Ti3Rh4Cu (R-3m) | DFT (r2SCAN) | E_form: -0.75 eV atom⁻¹
Pt3Ag5 (C2/m) | DFT (r2SCAN) | real permittivity ε′ at 633 nm: -11 | ε″(633 nm): 17
C11H12ClO4P (P-1) | r2SCAN+rVV10 shifted to the HSE06 gap | long-wavelength index of refraction: 1.75 | clamped-ion dielectric permittivity ε(∞): 3.05 | RI at 589 nm: 1.80 | double refraction at long wavelengths: 0.347 | refractive-index anisotropy at 589 nm: 0.414 | V_d: 19
Sc4Bi2SbSe (P2/m) | r2SCAN+rVV10 | mean atomic volume: 24.7 Å³ per atom
Mo2NiB2 (P4/mbm) | DFT (r2SCAN) | modulus of elasticity in shear: 163 GPa | modulus of elasticity: 417 GPa | transverse contraction ratio: 0.28 | calculated density: 8.80 g/cm^3 | bulk modulus: 312 GPa | A_U: 0.88; vs observed: Mo2NiB2 (Immm): density 8.4 g/cm³
NdNiIn4 (Cmcm) | DFT (r2SCAN) | ε″ (interband, 3 eV): 17 | ε″ (interband, 5 eV): 7.2
InTiTe2 (P-3m1) | r2SCAN+rVV10 | real permittivity ε′ at 633 nm: 9.0 | ε″(633 nm): 12
CaLa3Mg4 (Pmmm) | DFT (r2SCAN) | σ_abs/V for a small spherical nanoparticle in water at λ = 400–700 nm: 23 μm²/μm³ | σ_abs/V for a small spherical nanoparticle in water at λ = 700–1350 nm: 5.6 μm²/μm³